Computed values

Task: estimate the DFT-PBEsol result for GaFe<sub>2</sub>Mn(010) surface in #71 (slab thickness = 4.0 Å).
Answer: DOS within ~0.2 eV of E<sub>F</sub> 0.964 states/eV per atom, spin polarization near E<sub>F</sub> -7.31 % and highest spin moment of any atom 3.387 Bohr magnetons

Q: What does DFT-r2SCAN give for ordered Sn<sub>0.4</sub>Ge<sub>0.6</sub> in #12?
A: The DOS within ~0.4 eV of E<sub>F</sub> is 0.079 states/eV per atom.